According to hybrid DFT (HSE06), Na₂YScSe₂S₂ (P2/m, no. 10) has a hole mass (harmonic mean over directions) of 0.462 m_e, a shear modulus (Hill average) of 30.79 GPa, a Young's modulus (Hill average) of 75.68 GPa, a highest zone-centre vibration of the computed cell of 290.0 cm⁻¹, an energy of mixing from Na2YScSe4 and Na2YScS4 in the P2/m structure of 4.405 meV/atom and a Poisson's ratio (Hill average) of 0.229.
At the DFT (r2SCAN) level, CdAs₂PbO₆ (R3, no. 146) (remark: doubtful) shows a hole mass (harmonic mean over directions) of 5.154 m_e.
According to DFT (r2SCAN), La₂Ti₂GeO₉ (C2/m, no. 12) (remark: doubtful) has a hole mass (harmonic mean over directions) of 3.323 m_e.
According to DFT (PBEsol), Sc2InYN4 (P4mm) has a hole mass (harmonic mean over directions) of 0.385 m_e, a shear modulus (Hill average) of 119.6 GPa, a Young's modulus (Hill average) of 294.1 GPa, an elastic constant C11 of 367.4 GPa and an elastic constant C12 of 79.02 GPa.
According to DFT (LDA), Cs2Na2TiTe4 (C222) has a hole mass (harmonic mean over directions) of 0.705 m_e.
According to DFT (PBEsol), LaAsS₂ (Cm, no. 8) has a hole mass (harmonic mean over directions) of 1.380 m_e, a shear modulus (Hill average) of 13.13 GPa, a Young's modulus (Hill average) of 34.48 GPa, a Poisson's ratio (Hill average) of 0.313 and a longitudinal speed of sound in a polycrystal of 3.492 km/s.
According to DFT (r2SCAN), Pb₅SSeTe₃ (R3m, no. 160) (remark: doubtful) has a hole mass (harmonic mean over directions) of 0.138 m_e.
According to optPBE-vdW, Ga4Al2As5P (Cm) has a hole mass (harmonic mean over directions) of 0.144 m_e and an energy of mixing from Ga2AlP3 and Ga2AlAs3 in the Cmc21 structure of 8.721 meV/atom.
According to r2SCAN+D3(BJ)-ATM, ZnHfS₃ (R-3c, no. 167) has a hole mass (harmonic mean over directions) of 0.412 m_e and a highest zone-centre vibration of the computed cell of 400.2 cm⁻¹.
At the DFT (LDA) level, ordered Sn₀.₅Ge₀.₅S₂ (I-4, no. 82) (remark: doubtful: it relaxed to a cell whose proportions differ from the given one's by over 8%) shows a hole mass (harmonic mean over directions) of 0.467 m_e, a shear modulus (Hill average) of 14.55 GPa, a Young's modulus (Hill average) of 36.48 GPa, an elastic constant C11 of 40.67 GPa and an elastic constant C12 of 5.00 GPa.
At the DFT (PBEsol) level, NaCd2InSe4 (I-42m) shows a hole mass (harmonic mean over directions) of 0.287 m_e, a shear modulus (Hill average) of 10.69 GPa, a Young's modulus (Hill average) of 29.48 GPa, an elastic constant C11 of 51.72 GPa, an elastic constant C12 of 36.38 GPa and an elastic constant C13 of 36.38 GPa.
According to r2SCAN+D3(BJ)-ATM, Rb₃TaSe₂Po₂ (Fmm2, no. 42) has a hole mass (harmonic mean over directions) of 0.834 m_e.
At the DFT (PBEsol) level, YScF₆ (Fm-3m, no. 225) (remark: doubtful) shows a hole mass (harmonic mean over directions) of 3.933 m_e.
According to TASK, Mg2TaN3 (C2/m) has a hole mass (harmonic mean over directions) of 0.544 m_e.
According to r2SCAN+D3(BJ), MgCdZn₂Se₄ (P3m1, no. 156) has a hole mass (harmonic mean over directions) of 0.427 m_e.
According to DFT (r2SCAN), Na₂Li₄AcScP₄ (C2/m, no. 12) has a hole mass (harmonic mean over directions) of 0.391 m_e, a highest zone-centre vibration of the computed cell of 471.1 cm⁻¹ and an energy of mixing from NaLi2AcP2 and NaLi2ScP2 in the P-3m1 structure of 56.67 meV/atom.
At the WC level, Ca₂AlGaTa₂O₁₀ (C2, no. 5) shows a hole mass (harmonic mean over directions) of 2.374 m_e.
At the optPBE-vdW level, GaBP₂ (P-4m2, no. 115) shows a hole mass (harmonic mean over directions) of 0.250 m_e, a shear modulus (Hill average) of 80.77 GPa, a Young's modulus (Hill average) of 193.0 GPa, an elastic constant C11 of 217.5 GPa and an elastic constant C12 of 28.25 GPa.
According to rVV10, TlSnI₃ (R-3, no. 148) has a hole mass (harmonic mean over directions) of 0.459 m_e, a shear modulus (Hill average) of 1.51 GPa, a Young's modulus (Hill average) of 4.41 GPa, an elastic constant C11 of 19.58 GPa and an elastic constant C12 of 17.61 GPa.
At the DFT (PBEsol) level, Mg₃Hf₃Ir₃In₂Ga (Imm2, no. 44) (remark: doubtful) shows a hole mass (harmonic mean over directions) of 0.581 m_e.
According to r2SCAN-L, Ru₄As₆BiP (Cm, no. 8) (remark: doubtful) has a hole mass (harmonic mean over directions) of 0.308 m_e.
At the HLE16 level, Ba2CaSiO (C2/m) (remark: doubtful: the gap is so narrow that the bands may be inverted) shows a hole mass (harmonic mean over directions) of 0.403 m_e.
According to DFT (r2SCAN), Al₄CO₄ (I-4, no. 82) has a hole mass (harmonic mean over directions) of 5.230 m_e.
According to r2SCAN-L, InPSSe₃ (P1, no. 1) has a hole mass (harmonic mean over directions) of 0.784 m_e.